Calculated properties

Q: What does PBE give for HfMoO₅ [Pm] (-3% biaxial strain in the (001) plane) (remark: doubtful: the k-points may have missed a band edge, or a crossing of bands)?
A: The electron effective mass m* is 0.68 m₀.

Q: What does SCAN give for YAlN2 [R-3m]?
A: The electron effective mass m* is 0.34 m₀.

Q: What does GFN1-xTB (tight binding) give for w-BN (+2.4% uniaxial strain along [1-100])?
A: The electron effective mass m* is 1.00 m₀.

Q: What does rSCAN give for LuAlO₃ [R3c] (+0.8% biaxial strain in the (0001) plane)?
A: The electron effective mass m* is 0.40 m₀.

Task: estimate the PBEsol result for Mg₃Al₂O₆ [R3m] (+1.6% biaxial strain in the (0001) plane).
Answer: electron effective mass m* 0.33 m₀

Q: What does PW91 give for a two-dimensional (2D) nanosheet of BiSbSeTe₂?
A: The electron effective mass m* is 0.10 m₀.

Task: estimate the PBE result for Rb₄PtPdF₁₂ [R3̄m] (at 6 GPa).
Answer: electron effective mass m* 3.16 m₀

Q: What does PBEsol give for TiO2 [P3221] (-2.4% biaxial strain in the (11-20) plane) (remark: doubtful)?
A: The electron effective mass m* is 1.38 m₀.
Measurements on unstrained TiO2 (anatase, I41/amd) find an electron mass of 1 m_e (single crystal).

Q: What does mBJ give for ordered AlP₀.₅As₀.₅ [R3m]?
A: The electron effective mass m* is 0.37 m₀.

Q: What does GFN1-xTB (tight binding) give for ordered WS₀.₂₅Se₁.₇₅ [P3m1] (+1.6% biaxial strain in the (0001) plane)?
A: The electron effective mass m* is 0.63 m₀.

Q: What does PW91 give for Sr₂PbTiO₆ [I4/m]?
A: The electron effective mass m* is 0.40 m₀.

Task: estimate the PBE+D3 result for PbSi₃C₄ [P4̄3m].
Answer: electron effective mass m* 0.53 m₀